DFT results

Crystal & Symmetry & Case & Functional & Remark & Result & experiment \\
\hline
S4 V1 W1 & P$\bar{6}$m2 & neutral sulfur-site vacancy (next to 3 W), 24-atom cell & r2SCAN+D3(BJ) & - & mean outward shift of the defect site's first shell of neighbours -0.039 Å; largest shift of a host atom 0.047 Å & - \\
H3 Mn1 Sn1 & Cmcm & - & PBE+D3(BJ) & - & density of states within about 0.2 eV of the Fermi level 0.277 states/eV per atom & - \\
Br1 Rb1 & - & (001)-oriented film, about 10 Å thick, with Ag for the outermost Rb & vdW-DF-C09 & - & calculated smallest direct gap 1.603 eV & - \\
La3 S1 Se2 & Immm & - & DFT-PBE & - & volume 27.4 Å³ per atom & - \\
In4P3N & P-43m & neutral P vacancy, 32-atom cell, from the pure elements & DFT-PBE & - & formation energy 1.75 eV & - \\
Be1 O2 Zn1 & I$\bar{4}$2d & - & DFT-PBEsol & - & lattice constant a 4.257 Å; lattice constant c 7.946 Å & - \\
H2 Mg2 O3 & P$\bar{3}$m1 & nitrogen-on-oxygen substitution (6-fold site), 1 in 12 & HSE06@PBE & - & calculated widest gap near the Fermi level 2.271 eV; calculated gap between filled and empty levels 2.236 eV; net spin moment of the cell 1 μB; largest spin moment on one atom 0.275 μB & - \\
C3 Hf4 N3 Zr2 & Cm & neutral nitrogen-site vacancy (site 3 of 3), 24-atom cell & DFT-r2SCAN & - & mean outward shift of the defect site's first shell of neighbours 0.037 Å; largest shift of a host atom 0.046 Å & - \\
S3 Ta1 Te1 W1 & P3m1 & nitrogen-on-sulfur substitution (site 3 of 3), 8.33% N & optB88-vdW & - & density of states within about 0.4 eV of the Fermi level 0.407 states/eV per atom & - \\
hexagonal CdS & - & bromine-on-sulfur substitution, 1 in 18 & DFT-PBE & - & lattice constant a 4.232 Å; lattice constant c 6.913 Å; mean distance from the doped site to its 4 nearest neighbours 2.913 Å; change in volume per atom 2.433 % & - \\
WMoS3Se & Cm & - & HSE06@PBE & - & calculated band gap 1.42 eV & - \\
InGaS2 & R3m & sheet, 3 layers & revPBE+D3(BJ) & doubtful & ionization energy 6.08 eV & - \\
Ga8 S3 Se5 & P1 & bromine-on-sulfur substitution (site 2 of 3), 1 in 6 & PBE+D3(BJ) & - & substitution energy 1.13 eV & - \\
CsCl-type LaZn(110) & Pm$\bar{3}$m & 13.3 Å film & PBE+D4 & doubtful: it includes the strain energy of another functional's geometry & surface energy 0.95 J/m² & - \\
alpha-GeTe(11$\bar{2}$0) & - & 4.2 Å film & PET-MAD-S 1.6 (machine-learned potential) & - & surface energy 0.21 J/m² & - \\
Nb2AsP & Imm2 & (010) surface, 5.1 Å film & DFT-PBE & - & density of states within about 0.2 eV of the Fermi level 0.966 states/eV per atom & - \\
6H-CdI2 & P3m1 & sheet, 2 layers & PBE+D3(BJ) & - & ionization energy 6.26 eV & - \\
zinc-blende GaAs(110) & - & 12.1 Å film & HSEsol & - & electron affinity 3.90 eV & electron affinity 4.07 eV (single crystal, (110) face, photoelectric threshold minus gap) \\
Ag1 Cu4 Sm1 & F$\bar{4}$3m & palladium-on-silver substitution, 1 in 4 & DFT-PBEsol & not the ground state & substitution energy -0.56 eV & - \\
Al2 As1 P1(11$\bar{2}$0) & P3m1 & 3.9 Å film & DFT-PBEsol & - & ionization energy 5.86 eV & - \\
C1 Li2 Se3 & P6$_3$/mcm & - & LAK & - & density of states within about 0.4 eV of the Fermi level 0.097 states/eV per atom & - \\
Fe1 Si1 & - & (10$\bar{1}$0)-oriented film, about 7 Å thick, with Ge for the outermost Si & DFT-PBE & - & magnetic moment 0.57 μB per atom & - \\
As2 Ge1 O1 Si1(010) & Cc & 12.7 Å film & PBE+D3(BJ) & doubtful: it includes the strain energy of another functional's geometry & surface energy 0.51 J/m² & - \\
Mo1 Si8 W3 & Cmmm & - & MACE-MPA-0 (machine-learned potential) & - & shear modulus (Hill average) 194.9 GPa; Young's modulus (Hill average) 478.9 GPa; Poisson's ratio (Hill average) 0.229; longitudinal speed of sound in a polycrystal 7.878 km/s; transverse speed of sound in a polycrystal 4.673 km/s; elastic Debye temperature 646.7 K & - \\